| formula | symmetry | system | theory | remark | result |
|---|---|---|---|---|---|
| tetragonal MnCuAs | P4/nmm | -2% equibiaxial strain in (001) | CHGNet 0.3.0 (machine-learned potential) | not the ground state; without LO-TO splitting | highest Γ-point phonon frequency 198 cm-1 |
| Ti2TaNb3 | P3m1 | - | DFT-PBEsol | - | elastic constant C33 246.9 GPa; elastic constant C44 44.81 GPa; ħω_p (directional average) 4.951 eV; in-plane Drude plasma frequency 4.434 eV; bare c-axis plasma frequency ωp,c 5.848 eV; directionally averaged resistivity–mean free path product 7.262 10⁻¹⁶ Ω m² |
| tetragonal RuCa2N2 | I4/mmm | - | SCAN+rVV10 | - | ΔHf -0.8 eV per atom |
| cubic MgBa2SeO6 | Fm-3m | - | DFT-PBEsol | - | volume 12 A^3/atom |